## free-standing (101) slab of tetragonal (P42/nmc) Hf0.5Zr0.5O2 with 6 cation layers, indexed on a 3.6 × 3.6 × 5.2 Å cell, Hf and Zr in alternate planes, bare, doped with 1 La for Hf and 1 F for O per 45 Å² cell, dopants in the middle layers
PBEsol on r2SCAN+rVV10 geometries results
remark: not checked against measurements; the doped film is only metastable
lanthanum dissolution energy (hexagonal La2O3 + HF in, monoclinic HfO2 + H2O out): -0.807 eV per La
magnitude of the dopant-induced change in the vacuum potential step across the slab: 0.18 eV